1. CaMg$_{4}$ZnP$_{4}$ [P3m1]: DFT-HSE06 theoretical lowest direct bandgap 2.19 eV
2. β-strontium cyanamide: DFT-HSE06 theoretical lowest direct bandgap 5.33 eV, mass density 3.07 g/cc, energy above the lowest-energy combination of other phases -407 meV/atom
3. TlBiO2 [Pmc21]: DFT-HSE06 theoretical lowest direct bandgap 2.62 eV
4. CsAs$_{3}$O$_{4}$Cl$_{2}$ [P1]: r2SCANh theoretical lowest direct bandgap 4.99 eV, mass density 3.34 g/cc
5. KNaBr$_{2}$ [R$\bar{3}$m]: DFT-PBE theoretical lowest direct bandgap 4.14 eV
6. CsScSiO4 [F-43m]: DFT-r2SCAN theoretical lowest direct bandgap 4.86 eV
7. Li$_{4}$SeO$_{5}$ [I4]: DFT-HSE06 theoretical lowest direct bandgap 4.80 eV
8. KNa$_{2}$Sb [Fm$\bar{3}$m]: DFT-HSE06 theoretical lowest direct bandgap 1.41 eV [experimental value: band gap = 1.0 eV]
9. CsMnF$_{4}$ [R$\bar{3}$]: r2SCAN+U+rVV10 theoretical lowest direct bandgap 3.10 eV
10. cobalt(II) sulfide [F$\bar{4}$3m]: r2SCANh theoretical lowest direct bandgap 2.46 eV, mass density 4.05 g/cc [experimental value: CoS (P63/mmc): density = 5.95 g/cm³]
11. SrSiOS$_{2}$ [Cm]: DFT-HSE06 theoretical lowest direct bandgap 5.16 eV
12. Zn3FeS4 [P-4m2]: DFT-HSE06 theoretical lowest direct bandgap 3.04 eV
13. Mn$_{3}$Fe$_{2}$Se$_{6}$ [C2]: DFT-HSE06 theoretical lowest direct bandgap 1.55 eV
14. molybdenum(VI) dichloride dioxide [Fmm2]: DFT-PBE theoretical lowest direct bandgap 2.65 eV
15. CsCaBi [P4/nmm]: DFT-HSE06 theoretical lowest direct bandgap 1.81 eV
16. LiZnBO3 [P1]: DFT-HSE06 theoretical lowest direct bandgap 5.94 eV, mass density 3.66 g/cc, energy above the lowest-energy combination of other phases 28 meV/atom